## Ni(O2)2F2 [Pca21, No. 29]
r²SCAN+rVV10 results
C44: 4.8 GPa
C55: 9.7 GPa
C66: 5.8 GPa

## HfRh4In3 [I4/mmm, No. 139]
r2SCAN meta-GGA results
C11: 265 GPa
C12: 117 GPa
C13: 154 GPa
C33: 226 GPa
C44: 93.2 GPa
C66: 97.6 GPa

## Au2InGa [P21/m]
r2SCAN meta-GGA results
C46: -3.2 GPa

## Y4Co4In [C2/m, No. 12]
r2SCAN meta-GGA results
C46: 2.7 GPa

## La3Zn2In3 [Cmcm]
r2SCAN meta-GGA results
C44: 26.3 GPa
C55: 47.5 GPa
C66: 34.4 GPa

## HfPt6Zn5 [Cmmm, No. 65]
r2SCAN meta-GGA results
C44: 88.5 GPa
C55: 76.4 GPa
C66: 111 GPa

## ZrGaAl6 [Cmmm, No. 65]
r2SCAN meta-GGA results
C44: 32.8 GPa
C55: 79.1 GPa
C66: 68.8 GPa

## VO(SeO3)·H2O [P-1, No. 2]
r²SCAN+U+rVV10 results
C45: 14.3 GPa
C46: -0.6 GPa
C56: -3.9 GPa

## Sc2VFe3 [P63/mmc, No. 194]
r2SCAN meta-GGA results
C11: 202 GPa
C12: 61.1 GPa
C13: 51.1 GPa
C33: 161 GPa
C44: 41.2 GPa

## Rh4GeSb3 [Pm, No. 6]
r2SCAN meta-GGA results
C46: 2.8 GPa

## Ca2Pd3AgSb4 [P-4m2]
r2SCAN meta-GGA results
C11: 92.0 GPa
C12: 66.7 GPa
C13: 72.9 GPa
C33: 120 GPa
C44: 15.0 GPa
C66: 21.3 GPa

## Sc3Ru4In [R-3m, No. 166]
r2SCAN meta-GGA results
C11: 249 GPa
C12: 118 GPa
C13: 111 GPa
C33: 257 GPa
C44: 72.0 GPa
C14: 0.6 GPa

## antiperovskite K3OBr
r²SCAN+rVV10 results
C11: 55.8 GPa
C12: 8.5 GPa
C44: 11.2 GPa

## Co2AsP [P21/m, No. 11]
r2SCAN meta-GGA results
C11: 328 GPa
C12: 127 GPa
C13: 116 GPa
C22: 298 GPa
C23: 116 GPa
C33: 260 GPa

## V2Rh3Pt3 [Pm, No. 6]
r2SCAN meta-GGA results
C46: -1.2 GPa

## Hf3NiPd2GaAl2 [Amm2, No. 38]
r2SCAN meta-GGA results
C44: 79.5 GPa
C55: 101 GPa
C66: 101 GPa